Simulation summary

We ran LAK on r2SCAN geometries on an O atom (bonded to 2 Ga and 1 Zn; 3.05 Å from the defect) at interstitial H (charge -1; as H on metal; nearest metals Zn at 1.6 Å, Zn at 1.8 Å, Zn at 2.6 Å, Ga at 2.9 Å and Zn at 3.2 Å) in amorphous ternary oxide containing gallium and zinc in a mole ratio of 1 to 5 (remark: such values missed their lab check; a learned potential made the glass; usually not the lowest form at this charge) and found that its ¹⁷O quadrupolar coupling constant C_Q is 5.13 MHz. We ran PBEsol on HSE06 geometries on the V(Al)–Ge(Al) pair in corundum (alumina) (charge -1, spin 1/2, about C1 symmetry, nucleus: Al with 6 O at 1.91 to 1.93 Å, part of the defect, 3.75 Å from the atom with the most spin) and found that its e²qQ/h of ²⁷Al is 3.60 MHz and its Voronoi spin population of the atom is 0.000 electrons. We ran rev-vdW-DF2//r2SCAN+rVV10 on dicarbonyl(cyclopentadienyl)(ethyl)ruthenium adsorbed on a full inhibitor layer of (dimethylamino)trimethylsilane (bound by SiMe3(NMe2) → SiC5H14N* + ½ H2; 1.9 per nm²) on bare Ru(0001) slab (in-plane cell area 1.57 nm²) (remark: not checked against measurements) and found that its non-dissociative adsorption energy (negative if bound) is -0.46 eV. We ran optB88-vdW//rev-vdW-DF2 on (CH3)3CNH2* → (CH3)3CNH* + H* on the Al-terminated Al3Ta(110) surface (remark: the same calculation in rev-vdW-DF2 missed its lab check) and found that its energy barrier for the surface reaction from the adsorbed initial state is 1.20 eV and its saddle-point energy with respect to the gaseous reactant is -0.03 eV. We ran B2GP-PLYP-D3(BJ)//ωB97X-D3(BJ) on the dissociation of TiClBr into TiCl and Br in the gas phase (remark: not checked against measurements) and found that its bond dissociation energy at 0 K is 4.44 eV. We ran r2SCAN+rVV10 on Pca2₁ ZrO2 with 6.25% Si on the cation sites ((111) film, biaxial strain ε = 0%, one quasi-random cation arrangement in a Zr30Si2O64 cell) and found that its crystal density is 5.863 g/cm³ and its effective polar-mode frequency is 293 cm-1. We ran rev-vdW-DF2 on the reaction between adsorbed Al(N(CH3)2)3 and adsorbed RuCl4 yielding Al(N(CH3)2)3Cl and RuCl3 adsorbates on aluminum-terminated RuAl(100) (remark: this method puts whole depositions too far uphill; a bond is so stretched that an adsorbate may be little more than its pieces) and found that its ΔE of reaction with adsorbates at infinite separation is -0.36 eV. When a V(N) center in disilicon dinitride oxide [Cmc2_1] (charge -2, spin 1/2, about C1 symmetry, nucleus: O with 2 Si at 1.61 to 1.68 Å, 3.44 Å from the atom with the most spin) is calculated with DFT-HSE06, the ¹⁷O principal hyperfine coupling constant (smallest in magnitude) is -6.36 MHz, the ¹⁷O principal hyperfine coupling constant (middle by magnitude) is -7.01 MHz, the ¹⁷O A-tensor eigenvalue of largest magnitude is -15.0 MHz and the A_iso^core(¹⁷O) is 1.81 MHz. When cerium-doped ZrO2, antipolar orthorhombic phase (Pbca), dopant concentration 6.25% of cation sites (in-plane lattice fixed to the polar phase's (111) plane at 0% biaxial strain, most stable orientation of this phase, one Zr30Ce2O64 special quasirandom structure) is calculated with HSE06 on r2SCAN+rVV10 geometries (remark: not checked against measurements), the ΔE relative to the polar Pca2_1 film is -2.5 meV per formula unit. We ran ωB97M-V//ωB97X-D3(BJ) on the gas-phase reaction Si(CH3)2(N(CH3)2)2 + cyclo[OSiH2OSiH2] → Si(CH3)2(N(CH3)2)(OSiH2OSiH2N(CH3)2) (second reactant: a molecular model of a siloxane ring of two Si; surface modeled: silica) (remark: not checked against measurements) and found that its reaction enthalpy ΔH_r (298 K) is -163.7 kJ mol⁻¹, its Gibbs free energy of reaction at 100 °C and 1 bar is -104.3 kJ mol⁻¹, its Gibbs free energy of reaction at 200 °C and 1 bar is -87.4 kJ mol⁻¹, its Gibbs free energy of reaction at 300 °C and 1 bar is -70.5 kJ mol⁻¹ and its Gibbs free energy of reaction at 400 °C and 1 bar is -53.5 kJ mol⁻¹. We ran ωB97M-V/SMD//B3LYP-D4 on the fourth transition state in the aqueous cleavage of the Si-O bond of SiF3-OSO2OH (a cluster model of SiO2 in sulfuric acid) by F⁻ (3 further explicit waters, etchant at 1 mol/L, associative path; at this point: Si-O breaks) and found that its Si–O(leaving group) Wiberg bond index is 0.26, its IAO atomic charge at the Si centre is 1.99 e and its net atomic charge of the leaving O from IAO population analysis is -0.95 e. When a Ru(Re) center in rhenium [P6_3/mmc] is calculated with RPBE on r2SCAN geometries (remark: not checked against measurements), the solution energy of Ru relative to bulk Ru is -0.20 eV. When As on B's site in h-BN [P63/mmc] is calculated with DFT-HSE06, the nearest-neighbor As-N distance (charge state -2) is 1.87 angstrom and the As off-site displacement, q = -2 is 1.08 angstrom. When F in place of one Al atom in the top plane of the Al/Rh-terminated RhAl(110) surface (F relaxes off the site) is calculated with BEEF-vdW on rescaled rev-vdW-DF2 geometries (remark: the same calculation in rev-vdW-DF2 missed its lab check on pure metals; metastable, as the impurity lies over 1 eV lower away from the site), the E_f(F_Al) vs. HF(g) − 0.5 H2(g) and solid Al is 2.55 eV and the segregation energy ΔE_seg referenced to a like site 4.3 Å beneath the surface (negative values favour this site) is -2.25 eV. We ran scalar-relativistic r2SCAN on a single gas-phase pair of neutral Ni and Ga atoms (lowest state found, E(AB) − E(A) − E(B)) (remark: not checked against measurements) and found that its V(r = 1.2 Å) is 33.46 eV, its V(r = 1.3 Å) is 19.57 eV, its V(r = 1.4 Å) is 11.06 eV, its V(r = 1.5 Å) is 5.766 eV, its V(r = 1.6 Å) is 2.480 eV and its V(r = 1.8 Å) is -0.728 eV. When gaseous ClO3F (name: fluorotrioxochlorine) is calculated with r2SCAN-D4//ωB97X-D3(BJ) (remark: not checked against measurements), the IE_v is 12.73 eV, the ionization energy (adiabatic) is 12.60 eV, the adiabatic electron affinity (EA_a) is 2.81 eV and the anion VDE is 4.44 eV. We ran B2GP-PLYP-D3(BJ)//ωB97X-D3(BJ) on the gas-phase dissociative ionization e⁻ + SiBr(NMe2)2 → SiBr(NMe2) + NMe2⁺ + 2 e⁻ (remark: not checked against measurements; a ground state's spin is unsure; the ion is taken intact, though it has a lower isomer) and found that its thermochemical reaction threshold ΔE(0 K) is 10.80 eV. When a S(C) center in 4H-silicon carbide (hexagonal C site, spin moment 1 μB in charge state +1 and 0 μB in charge state 0) is calculated with DFT-r2SCAN (remark: this method missed its lab check), the (+/0) donor level above the valence band is 2.36 eV and the (+/0) donor level below the conduction band is 0.25 eV. Experimentally, SiC (4H, P63mc) has a defect level below the conduction band of 410 meV (for S, donor, deeper level, assigned to cubic site, Hall effect) and a defect level below the conduction band of 275 meV, or 0.275 eV (for S, donor, shallower level, assigned to hexagonal site, Hall effect). When a regular C-C bond near the interface of SiO2 with the (0001) and (000-1) faces of 4H-SiC (model 4) (1.1 Å into the 4H-SiC from interface 1, the Si face, (0001), of 4H-SiC against SiO2, total charge 0, reaction: C-C + H2 → C-H + H-C) is calculated with RPBE (remark: one path at one site in one model; not checked against measurements), the initial-state energy on the reaction path, measured from the bare neutral site and isolated H2 is 0.50 eV, the apparent reaction barrier measured from the isolated neutral site and gaseous H2 is 4.12 eV and the final-state energy relative to the isolated neutral site and gas-phase H2 is 0.89 eV. When Hf0.5Zr0.5O2 in the tetragonal P42/nmc structure with Mg replacing 6.25% of the cations, charge-balanced by vacancies on 3.12% of the O sites (in-plane lattice fixed to the polar phase's (111) plane at 0% biaxial strain, most stable orientation of this phase, one Hf15Zr15Mg2O62 special quasirandom structure) is calculated with r2SCAN+rVV10 (remark: the tetragonal cell is distorted, and is tetragonal only on average), the average Born effective charge of Mg is 2.23 e, the average Born effective charge of Hf is 5.19 e, the average Born effective charge of Zr is 5.32 e and the average Born effective charge of O is -2.61 e. When a N(Si) center in diamond cubic silicon [Fd-3m] is calculated with DFT-HSE06, the nearest-neighbor N-Si distance (charge state 0) is 1.86 angstrom, the N off-site displacement, q = 0 is 0.46 angstrom, the nearest-neighbor N-Si distance (charge state -1) is 1.84 angstrom and the N off-site displacement, q = -1 is 0.57 angstrom. We ran scalar-relativistic CCSD(T) on an isolated pair of neutral Be and Ir atoms (lowest electronic state found, classical scattering by the repulsive part of the potential, by centre-of-mass energy) (remark: not checked against measurements) and found that its transport cross section at 100 eV is 2.35 Å², its transport cross section at 300 eV is 1.34 Å², its transport cross section at 1000 eV is 0.635 Å² and its transport cross section at 3000 eV is 0.282 Å². We ran ωB97M-V//r2SCAN+rVV10 on Mo(CO)6 adsorbed on α-cristobalite SiO2(101) with 4.9 Cl per nm² (1.63 nm² cell) (remark: not checked against measurements) and found that its non-dissociative adsorption energy (negative if bound) is -0.52 eV. We ran TASK on r2SCAN geometries on crystalline germanium (Fd-3m) doped to 1.4×10²¹ cm⁻³ with substitutional carbon (3.12 atomic percent) (neutral dopants in a periodic supercell, undoped r2SCAN lattice parameters, without SOC, CBM taken at L) (remark: not checked against measurements) and found that its ratio of doped to pristine conduction band velocity where E_F would lie with one electron per dopant, corrected for the array's zone folding is 0.93, its spectral weight of the unfolded conduction band at the level corresponding to one electron per dopant is 71 %, its C-projected weight of the conduction band at the E_F expected for one electron per dopant is 6.3 % and its host CB weight on the substitution site before doping (at E_F for one electron per dopant) is 3.1 %. We ran r2SCAN with HSE06 band edges on H on O's site in ZrSiO4 [I41/amd] (remark: the carriers may be the host's own; a further charge may be stable; this method missed its lab check) and found that its highest stable charge state is 1 e and its lowest charge state that is stable is -1 e. When an O atom (neighbours Zn at 1.98 Å (which has 4 O), Zn at 2.03 Å (5 O), In at 2.15 Å (6 O), In at 2.23 Å (5 O); 2.99 Å from the defect) at interstitial H (charge -1; as H on metal; nearest metals Zn at 1.8 Å, In at 1.8 Å, Zn at 3.0 Å, Ga at 3.0 Å and In at 3.0 Å) in a-InGaZnO (In:Ga:Zn = 2:1:2) is calculated with LAK ΔSCF on r2SCAN geometries (remark: not checked against measurements; a learned potential made the glass; usually not the lowest form at this charge; includes a lasting rearrangement of the glass; without the cell's charged background, about 0.2 eV higher per unit of positive charge), the O 1s core-level binding energy shift relative to the O average in the defect-free film is -0.32 eV. When the gas-phase reaction BiHMe2 → BiMe2 + H is calculated with r2SCAN-D4//PBE0-D3(BJ) (remark: not checked against measurements), the BDE at 298 K is 241.9 kJ mol⁻¹. We ran PBEsol ΔSCF on r2SCAN+rVV10 geometries on an O atom (bonded to C and Hf; one of 4 alike) of intact adsorbed Hf(OEt)4 on β-Si3N4(0001) surface with 6.0 NH2 and 6.0 NH groups per nm² (coverage = 0.67/nm2) (remark: not checked against measurements) and found that its core-level O 1s binding-energy shift (relative to O bonded to C and Hf in gaseous Hf(OEt)4) is -1.40 eV. We ran PBEsol ΔSCF on r2SCAN geometries on the N(S)–N(S) pair in 2H-tungsten disulfide [P6_3/mmc] (2H polytype, at the measured lattice, charge 0, atom: S with 3 W at 2.42 to 2.45 Å and 1 N at 2.71 Å, 2.7 Å from the defect) (remark: such values missed their lab check, which had only other elements) and found that its S 2p core-level shift (CLS) referenced to the ideal bulk crystal is -0.31 eV. We ran B3LYP-D4/C-PCM with 12 explicit outer waters on aqueous C6H18N4 (singlet; ligand, in any protonation state: triethylenetetramine) and found that its ⟨n_HB⟩ donated to outer-shell waters is 1.3 and its mean count of accepted hydrogen bonds from outer-sphere water is 4. When lanthanum-doped Hf0.5Zr0.5O2 in the polar Pca2_1 phase, La on 6.25% of cation sites with compensating V_O on 1.56% of O sites ((001) film, biaxial strain ε = -2%, one quasi-random cation arrangement in a Hf15Zr15La2O63 cell) is calculated with r2SCAN+rVV10, the effective coordination of La atoms is 6.6, the mean interatomic distance from La to its bonded neighbors is 2.387 angstrom, the effective coordination of Hf atoms is 6.7, the mean interatomic distance from Hf to its bonded neighbors is 2.118 angstrom, the effective coordination of Zr atoms is 6.6 and the mean interatomic distance from Zr to its bonded neighbors is 2.126 angstrom. We ran ωB97M-V//ωB97X-D3(BJ) on the gas-phase dissociation Si(OMe)3(OCH2CF3) → Si(OMe)3 + OCH2CF3 (remark: not checked against measurements) and found that its bond dissociation energy at 0 K is 5.48 eV.